Calculated properties

Formula  Space group  System  Method  Remark  Result
BaBi₂Ca₂SSr  #42  -  PET-OMAD-S (machine-learned potential)  -  energy of mixing from Sr2Ca2Bi2S and Ba2Ca2Bi2S in the I4/mmm structure 1.357 meV/atom
AuTi₂V  #131  neutral vacant Ti site (Va(Ti)), 32-atom simulation cell  r2SCAN  -  mean outward shift of the defect site's first shell of neighbours -0.028 Å; largest shift of a host atom 0.259 Å
Nb11W5  Pm-3m  neutral C interstitial, 32-atom cell  r²SCAN+SOC  -  density of states within about 0.4 eV of the Fermi level 0.862 states/eV per atom
NbRh  -  (101) film, about 11 Å thick, with vanadium in place of the outermost niobium  r2SCAN  -  density of states within about 0.2 eV of the Fermi level 0.773 states/eV per atom; spin polarisation near the Fermi level 7.54 %; largest spin moment on one atom 2.040 μB
NaNdSe₂  #166  (112̄0) face, t_film = 6.3 Å  PBEsol  -  net magnetic moment 0.8 μB per atom
Ag₄ScY  #65  -  PBEsol  -  bulk modulus 96 GPa
CdS  P1  neutral Cd vacancy (site 3 of 6), 36-atom cell, Cd-rich  rev-vdW-DF2  doubtful: it includes the strain energy of another functional's geometry  formation energy 3.7 eV
MnPbSc  #129  -  r2SCAN  -  transverse speed of sound in a polycrystal 2.377 km/s; elastic Debye temperature 280.7 K
HIOPb  -  sheet  TASK  -  electron affinity 1.9 eV
Bi₂CdO₆Pb  #146  N-for-O substitution (N(O)) (site 1 of 2), sublattice concentration 1/24  HSE06  -  mean distance from the doped site to its 4 nearest neighbours 2.344 Å
Mo₂NbS₁₀Ta₂  #8  -  r²SCAN+D3(BJ)  -  mean spacing of the layers 6.057 Å
B2 IrAl  Pm-3m  Au substituting for Ir, 1 in 16  LDA  -  density of states within about 0.4 eV of the Fermi level 0.377 states/eV per atom
pseudo-hollandite Cr₅S₈Tl  -  neutral vacant S site (Va(S)) (site 2 of 4), 28 atoms per supercell, pure elements as reference  HSE06  not the ground state; doubtful: it includes the strain energy of another functional's geometry  formation energy 3.3 eV
Ru₃Sn₇  #229  Sb-for-Sn substitution (Sb(Sn)) (4-fold site), sublattice concentration 1/28  r²SCAN+D3(BJ)-ATM  -  substitution energy -0.2 eV
AsBaO₆V  #149  (112̄0) face, t_film = 7.5 Å  HSE06  -  electron affinity 4.8 eV
Al₄Rh₃  #166  neutral interstitial H atom (Hᵢ), 28-atom simulation cell  PBEsol  -  density of states within about 0.4 eV of the Fermi level 0.385 states/eV per atom